ScTiFe2 (P4/mmm, No. 123) was studied in PBEsol (remark: doubtful), where its spin polarization near the Fermi level equals -36.91 %.
Cd2Hg2Zn4SeS7 (Pm, No. 6) (+1.5% shear deformation between [010] and [001]) was studied in HSE06, where its calculated smallest valence-to-conduction band gap at the same k-point equals 1.731 eV.